Computed values

We ran vdW-DF3-opt2 on ordered ZrTe0.5Se1.5 (Cm) and found that its D(E) averaged from about 0.4 eV below to about 0.4 eV above E_F is 0.342 states/eV per atom and its alloy formation enthalpy from the C2/m parent compounds ZrTe2 and ZrSe2 is 50.32 meV per atom. We ran WC on the (110) surface of KNaPdSe2 (Cmc21) (14.3 Å film) and found that its E_vac − E_CBM is 3.51 eV. We ran r2SCAN+SOC on Sc3GeTe2(001) surface (Fddd) (d_slab = 18.0 Å) and found that its E_vac − E_F is 3.70 eV. When a neutral rhodium vacancy in ZnRh2Nb (I4/mmm) (32-atom cell, μ_i = μ_i(pure element)) is calculated with SG4 (remark: doubtful: it includes the strain energy of another functional's geometry), the formation energy E_f is 2.81 eV. We ran PBEsol on PdMn2Sc3Ge3(010) surface (Amm2) (d_slab = 11.3 Å) (remark: not the ground state) and found that its magnetic moment is 0.67 μB/atom. When BaAlSiF (P4/nmm) is calculated with r2SCAN, the a is 4.210 angstrom and the unit cell dimension c is 9.844 angstrom. When a lanthanum-for-strontium substitution in ZnPt2MgSr (I-4m2) (substituted fraction x = 1/5) is calculated with r2SCAN+SOC (remark: doubtful: it includes the strain energy of another functional's geometry), the energy of substitution is -0.75 eV. Experimentally, undoped CdS (sphalerite, F-43m) has a band gap of 2.42 eV (298 K). We ran PBEsol+D3(BJ) on an antimony-for-cadmium substitution in zinc-blende CdS (substituted fraction x = 1/16) and found that its computed largest E_g near the Fermi energy is 1.011 eV and its computed E_LUMO − E_HOMO is 0.000 eV. We ran r2SCAN+D3(BJ) on a neutral sulfur vacancy (site 7 of 7) in Mo3TiS7Se (Pm) (cell size N_atoms = 24) and found that its mean radial displacement of the defect's first coordination shell (positive outward) is -0.014 angstrom and its greatest distance moved by any host atom is 0.048 angstrom. We ran TM on P substituting for Sb in CdSnAsSb (I212121) (25% P) and found that its computed E_LUMO − E_HOMO is 0.015 eV. When a bismuth-for-mercury substitution (site 2 of 3) in ZnHg3CdTe5 (C2) (substituted fraction x = 1/9) is calculated with optPBE-vdW, the computed largest E_g near the Fermi energy is 0.286 eV and the computed E_LUMO − E_HOMO is 0.000 eV. We ran rVV10 on Ga2Te4Se (C2/m) and found that its VRH shear modulus G is 13.42 GPa, its modulus of elasticity (Hill average) is 33.81 GPa, its largest normal-mode wavenumber at the simulation cell's Brillouin-zone center is 231.9 1/cm and its VRH Poisson's ratio is 0.260. When O substituting for F (next to 1 Ga) in MgAg2GaF7 (Imma) (1 in 28) is calculated with PBEsol, the energy of substitution is 2.14 eV. We ran PBEsol on a neutral Ca-on-Al antisite in CaMg8Al4 (C2/m) (26-atom cell) and found that its D(E) averaged from about 0.4 eV below to about 0.4 eV above E_F is 0.427 states/eV per atom. We ran HSE06 on Ta3O7F(010) surface (Cmmm) (d_slab = 10.7 Å) and found that its mean distance to the closest neighbouring atom is 1.934 angstrom, its slab thickness between the outermost nuclei is 10.33 angstrom and its shortest interatomic distance is 1.869 angstrom. When a neutral sulfur antisite on the thorium site in ThBaCs2S4 (P2/m) (32-atom cell, μ_i = μ_i(pure element)) is calculated with LDA (remark: doubtful: it includes the strain energy of another functional's geometry), the formation energy E_f is 8.11 eV. When Ir2O2F3(110) surface (C2/c) (d_slab = 8.7 Å) is calculated with vdW-DF3-opt2, the computed band gap is 0.00 eV. When La3CuSiS7 (P63) is calculated with HSE06 (remark: doubtful: it includes the strain energy of another functional's geometry), the formation energy per atom is -1.84 eV atom⁻¹. We ran HSE06 on PtRhGe2(100) surface (Pmn2_1) (d_slab = 9.1 Å) and found that its computed band gap is 0.00 eV. When the (110) surface of BaCa4Zn (P4/mmm) (10.8 Å film) is calculated with r2SCAN, the E_vac − E_F is 2.65 eV. We ran rev-vdW-DF2 on a 2D slab of Ga2Te5 (Cmc2_1) (thickness 1 layer) and found that its E_vac − E_CBM is 4.19 eV. We ran WC on TiSc4Sb5(110) surface (I4/mmm) (d_slab = 11.5 Å) and found that its D(E) averaged from about 0.2 eV below to about 0.2 eV above E_F is 0.397 states/eV per atom. We ran HSE06 on the (110) surface of Ru2CoNi2Al5 (P4/mmm) (8.3 Å film) and found that its magnetic moment is 0.09 μB/atom. When InRuZr6Si (P-6) is calculated with r2SCAN, the B_0 is 113 GPa. We ran r2SCAN on MoAs2 (C2/m) and found that its formation energy per atom is -0.28 eV atom⁻¹. When the (110) surface of Ta2WC3 (I4/mmm) (8.8 Å film) is calculated with HSE06, the computed band gap is 0.00 eV. We ran r2SCAN+rVV10 on a neutral iron vacancy in FePO4 (P-1) (cell size N_atoms = 36) (remark: doubtful: the run may have ended in a false, metastable or unconverged electronic or spin state) and found that its total magnetic moment per cell is 4 Bohr magnetons. When SnLaSbO6(11-20) surface (P312) (d_slab = 5.3 Å) is calculated with HSE06, the E_vac − E_VBM is 8.07 eV. When a neutral germanium vacancy (site 9 of 14) in ordered Sn0.0625Ge0.875Si0.0625 (R3m) (48-atom cell, μ_i = μ_i(pure element)) is calculated with r2SCAN (remark: doubtful), the formation energy E_f is 2.55 eV. We ran HSE06 on a neutral boron interstitial defect in RhRuSr2Si2 (P-4m2) (cell size N_atoms = 24) and found that its D(E) averaged from about 0.4 eV below to about 0.4 eV above E_F is 0.317 states/eV per atom. When the (110) surface of Nb2Au3 (I4/mmm) (8.1 Å film) is calculated with HSE06, the E_vac − E_F is 4.40 eV. We ran HSE06 on GaPd2LaGe(100) surface (P4/nmm) (d_slab = 6.5 Å) and found that its computed band gap is 0.00 eV.